Simulation summary

compound	space group	system	method	remark	result
beta-Si$_{3}$N$_{4}$	-	Al–vacancy defect pair (AlSi–VN), +1 charge state, spin-1/2, at the N site with 3 Si neighbors at an average distance of 1.73 Å, near-Cs symmetry	PBEsol on HSE06 geometries	this charge is never the stable one	net spin magnetization summed over all Al sites 0.09 electrons; net spin magnetization summed over all N sites 0.38 electrons; net spin magnetization summed over all Si sites 0.53 electrons
polar orthorhombic HfO$_{2}$	Pca2$_{1}$	Mg–N defect pair (MgHf–NO), ground-state configuration in each charge state	HSE	not checked against measurements	P$_{min}$ (q = +3, E$_{F}$ at VBM), lowest principal value of the elastic dipole tensor P$_{ij}$ (P > 0 for expansion) 4.1 eV; intermediate principal double-force moment of the defect (elastic dipole, positive = expansive), charge +3, Fermi level at the top of the valence band 7.8 eV; largest eigenvalue of the defect force-dipole tensor at charge +3, with the Fermi level at the valence band edge (positive when the defect expands the lattice) 19.5 eV
a-InGaZnO$_{4}$ at a low density of 5.53 g/cm³	-	mean spectrum of 8 random O atoms, defect-free, melt-quenched sample 1, broadened by 1 eV, energy scale aligned to the experimental peak of ZnO	r²SCAN with half a core hole	such values missed their lab check; a learned potential made the glass	leading-edge position of the O K-edge XAS at σ$_{abs}$ = 0.25 Mb 531.60 eV; O K-edge XAS intensity-weighted average energy (IWAE, 528–548 eV) 538.63 eV; energy of the 1st of 2 peaks in the oxygen K-edge X-ray absorption spectrum 534.6 eV; position of the 2nd of 2 oxygen K-edge absorption peaks 538.9 eV
Gd-substituted m-phase Hf$_{0.5}$Zr$_{0.5}$O$_{2}$ (P21/c) with a Gd cation fraction of 12.5% and a compensating O-vacancy fraction of 3.12%	-	fully relaxed Hf$_{14}$Zr$_{14}$Gd$_{4}$O$_{62}$ supercell, one special quasi-random structure	DFT-LDA	not checked against measurements	mean electronic dielectric constant 5.01
wurtzite GaN	P6$_{3}$mc	Ge–H defect pair (Ge$_{\mathrm{Ga}}$–H$_{\mathrm{i}}$), charge 0, Cs symmetry, local vibrational mode: the 3rd highest of 3	r²SCAN	-	mode kinetic energy fraction on the defect H 0.94; vibration angle of the defect's H atom with respect to the c-axis 17 degrees
3C-SiC (F-43m) with Bi on 3.7% of the C sites (1.8×10²¹ cm⁻³)	-	periodic array of neutral dopants, at the undoped r2SCAN lattice, no spin-orbit coupling	HSE06 on r²SCAN geometries	this method missed its lab check	computed Δ(E$_{C}$ − E$_{V}$) of the pristine host with the same density n of jellium-compensated electrons -0.076 eV; optical effective mass for the same electron doping modelled by a uniform neutralising background instead of dopants 0.363 m₀; unscreened plasma frequency of the undoped host with the same number of electrons in a jellium background 2.61 eV
bare (0001)-oriented ruthenium surface	-	Cl atom (in AlCl2; bonded to Al) of reacted AlCl3 (split into AlCl2 (on Ru) and Cl (on Ru)), at a coverage of 0.99/nm²	r²SCAN ΔSCF on r²SCAN+rVV10 geometries	its lab check passed, but had no case like this; other products may be lower	Cl 2p3/2 core-electron binding energy (CEBE) from E$_{F}$ on a scale anchored to one measured line 198.34 eV
a-InGaO (In:Ga = 1:1)	-	O atom (neighbours In at 2.05 Å (which has 6 O), In at 2.05 Å (4 O), In at 2.14 Å (7 O), Ga at 2.25 Å (5 O); 3.05 Å from the defect) at an O vacancy (charge +1; the missing O was bonded to 3 In; nearest metals In at 2.0 Å, In at 2.0 Å, In at 2.4 Å, Ga at 3.2 Å and In at 3.5 Å)	LAK on r²SCAN geometries	a learned potential made the glass; this form is never the stable one in HSE06	s-projected atomic spin population (PAW sphere) 0.006 electrons; p-electron spin moment of the atom within its PAW sphere 0.053 electrons
sinoite (Si$_{2}$N$_{2}$O)	-	Fe-for-Si substitution (FeSi), ground-state configuration in each charge state	HSE	the supercell may bias an open shell's anisotropy; not checked against measurements	dE_f/dε for biaxial strain in the (001) plane, tension positive, q = 0 -108 meV/%; strain derivative of the defect formation energy under uniaxial tension along [100], charge state 0 -47 meV/%
organosilica glass (SiCOH) with Si:CH3 = 3:2 (model composition Si$_{27}$C$_{18}$O$_{45}$H$_{54}$)	-	reaction Si-O + H2S → Si-SH + H-O of one molecule with one Si-O bond, lowest obtained in a survey of bonds of the same type	PBE0-D3(BJ) on r²SCAN+rVV10 geometries	barely checked against measurements; the glass is a bond-switching model; probably about 0.2 eV too low, to judge by coupled cluster on molecules	transition-state energy relative to the gas-phase molecule and pristine glass 1.37 eV
NH$_{2}$- and H-passivated Si(100)-2×1 (one of each per dimer, NH$_{2}$ lining one side of the row and H the other)	-	Cl atom (in ClMoO2; bonded to Mo) of the adsorbed product of the step N-H* + MoO2Cl2 → N-MoO2Cl* + HCl, at a coverage of 0.85/nm²	r²SCAN+rVV10	the product may have lower forms	chlorine–molybdenum bond length 2.28 angstrom; height h above the top non-H atom of the adsorbate-free slab 2.8 angstrom
isolated system of two neutral magnesium atoms	-	unrestricted formalism, lowest electronic state obtained	scalar-relativistic r²SCAN	-	expectation value of S² at a separation of 0.8 Å 2.01; expectation value of S² at a separation of 0.9 Å 2.01; expectation value of S² at a separation of 1 Å 2.01; expectation value of S² at a separation of 1.1 Å 2.02; expectation value of S² at a separation of 1.2 Å 2.02; expectation value of S² at a separation of 1.3 Å 2.02
oxygen vacancy in TiN(111)/amorphous HfO$_{2}$/TiN(111) capacitor stack with 5.2 nm⁻² of additional oxygen	-	interface 1, a-HfO$_{2}$ side, 7.3 Å from the electrode's surface plane, site bonded to 3 Hf, 8.6×10¹³ /cm²	r²SCAN	one site in one model; includes a wider rearrangement of the stack; far spins add noise; not checked against measurements	defect formation energy at the electrode Fermi level, referenced to O$_{2}$ molecules 5.19 eV; scavenging energy for moving this site's O to an interstitial site inside the electrode (negative = favourable) 6.29 eV; reaction energy for O scavenging from this site by an existing N vacancy in the electrode (negative = exothermic) 0.30 eV; energy change on moving this site's O atom to the closer interface (negative if energetically favorable) -0.55 eV
one Li adatom on free-standing monolayer 1H-MoS$_{2}$ with two S vacancies, one per face at the closest possible separation, under 4% biaxial tensile strain	-	at the relaxed adatom position	r²SCAN+rVV10	this method missed its lab check	distance from the sheet's mid-plane 2.50 angstrom
gaseous IrH2F⁺	-	doublet, cation of: fluorodihydridoiridium	ωB97M-V//ωB97X-D3(BJ)	-	quartet–doublet electronic energy gap (E$_{Q}$ − E$_{D}$) 0.44 eV
aqueous conversion of [Fe(CN)3(H2O)3] (octahedral, doublet, ligand bound by 3 C) to [Fe(CN)3(H2O)3] (octahedral, sextet, ligand bound by 3 C)	-	ligand, in any protonation state: cyanide	LC-ωPBE-D3(BJ)/SMD//B3LYP-D4 with no outer waters	not checked against measurements	standard Gibbs energy difference (products − reactants) at 25 °C 63.4 kJ mol⁻¹